First-principles data

CoNi2Pt (P4/mmm) by r2SCAN -> magnetic polarization J 0.98 T, spin polarization at EF -65 %